At the r2SCAN+rVV10 level, the removal of one surface atom as AsBr3(g) on Br-covered GaAs(110) at a coverage of 4.4 Br atoms/nm², starting from the clean surface (in-plane supercell area: 1.35 nm2) (remark: not checked against measurements; a rebuilt layer, which a real surface needn't reach; an upper bound) shows a removal energy of the most easily removed site found, with surface species providing any ligands of 6.95 eV.
According to RPBE//r2SCAN+rVV10, the removal of one surface atom as Ag(g) on initially clean Ag(111) after adsorption of 6.9 Br atoms per nm² (in-plane supercell area: 0.86 nm2) (remark: not checked against measurements; a rebuilt layer, which a real surface needn't reach; an upper bound) has a removal energy of the most easily removed site found, with surface species providing any ligands of 2.24 eV.
At the RPBE//r2SCAN+rVV10 level, the removal of one surface atom as GeCl2(g) on Ge(111), with one Cl on each top Ge atom, after adsorbing 9.6 Cl per nm² (1.25 nm² cell) (remark: not checked against measurements; a rebuilt layer, which a real surface needn't reach; an upper bound) shows a removal energy of the most easily removed site found, with surface species providing any ligands of 0.14 eV.
At the rev-vdW-DF2//r2SCAN+rVV10 level, the removal of one surface atom as InF3(g) on initially bare InP(110), after adsorbing 2.7 F per nm² (1.47 nm² cell) (remark: not checked against measurements; a rebuilt layer, which a real surface needn't reach; an upper bound) shows a removal energy of the most easily removed site found, with surface species providing any ligands of 5.23 eV.
At the r2SCAN+rVV10 level, the removal of one surface atom as SiH(g) on 4H-SiC(000-1) surface with every top C atom bearing one H, once 4.1 H/nm² have been adsorbed (in-plane supercell area: 0.98 nm2) (remark: not checked against measurements; a rebuilt layer, which a real surface needn't reach; an upper bound; on the hexagonally stacked one of this polytype's two terraces) shows a removal energy of the most easily removed site found, with surface species providing any ligands of 9.14 eV.
At the r2SCAN+rVV10 level, the removal of one surface atom as CF2(g) on diamond(100)-(2×1), with one H on each dimer atom, after replacing 7.9 H per nm² by F (in-plane supercell area: 1.01 nm2) (remark: not checked against measurements; an upper bound) shows a removal energy of the most easily removed site found, with surface species providing any ligands of 8.44 eV.
According to RPBE//r2SCAN+rVV10, the removal of one surface atom as SiCl4(g) on initially bare Si-Co-Si-trilayer-terminated CoSi2(111) after adsorption of 8.2 Cl per nm² (in-plane supercell area: 1.10 nm2) (remark: not checked against measurements; an upper bound) has a removal energy of the most easily removed site found, with surface species providing any ligands of 1.96 eV.
According to RPBE//r2SCAN+rVV10, the removal of one surface atom as Ir(g) on initially clean Ir(100) after adsorption of 6.8 N atoms per nm² (in-plane supercell area: 1.18 nm2) (remark: not checked against measurements; an upper bound) has a removal energy of the most easily removed site found, with surface species providing any ligands of 7.04 eV.
At the rev-vdW-DF2//r2SCAN+rVV10 level, the removal of one surface atom as SrCl2(g) on clean SrO-terminated tetragonal SrTiO3(001) surface after substitution of 7.4 O nm⁻² by 2 Cl each (in-plane supercell area: 1.21 nm2) (remark: not checked against measurements; a rebuilt layer, which a real surface needn't reach; an upper bound) shows a removal energy of the most easily removed site found, with surface species providing any ligands of 3.83 eV.
According to r2SCAN+rVV10, the removal of one surface atom as ZrCl(g) on initially bare ZrN(100), after adsorbing 2.4 Cl per nm² (0.84 nm² cell) (remark: not checked against measurements; an upper bound) has a removal energy of the most easily removed site found, with surface species providing any ligands of 8.48 eV.
At the HSE06//r2SCAN+rVV10 level, the removal of one surface atom as LaF3(g) on initially bare hexagonal La2O3(0001), after replacing 7.5 O per nm² by 2 F each (1.20 nm² cell) (remark: not checked against measurements; a rebuilt layer, which a real surface needn't reach; an upper bound) shows a removal energy of the most easily removed site found, with surface species providing any ligands of 7.04 eV.
At the RPBE//r2SCAN+rVV10 level, the removal of one surface atom as GeO(g) on H/Si0.5Ge0.5(100)-(2×1) (one H per dimer atom) + 6.5 O(ads) per nm² (in-plane supercell area: 1.23 nm2) (remark: not checked against measurements; a rebuilt layer, which a real surface needn't reach; an upper bound; one random arrangement of the alloy) shows a removal energy of the most easily removed site found, with surface species providing any ligands of 4.00 eV.